First-principles data

Compound & Symmetry & System & Functional & Remark & ΔE$_{sub}$ [eV] \\
\hline
LuAgTe$_{2}$ & P$\bar{3}$m1, No. 164 & Te-site Se ($\mathrm{Se_{Te}}$), substitution level 1/18 & r2SCAN+D3(BJ)-ATM & - & -0.6 \\
Sr$_{3}$Mg$_{2}$ & P4/mbm, No. 127 & Sr-site Ba ($\mathrm{Ba_{Sr}}$) (4-fold site), substitution level 1/18 & AM05 & doubtful: it includes the strain energy of another functional's geometry & 0.1 \\
Ba$_{3}$Sr$_{3}$AgZn$_{2}$ & P31m, No. 157 & Zn-site Hg ($\mathrm{Hg_{Zn}}$), substitution level 1/6 & PET-OMat-S (machine-learned potential) & doubtful: it relaxed to a cell whose proportions differ from the given one's by over 8% & -0.8 \\
Cu$_{2}$GeSe$_{3}$ & P31m, No. 157 & Ge-site Bi ($\mathrm{Bi_{Ge}}$), substitution level 1/6 & GGA-PBEsol & - & 0.0 \\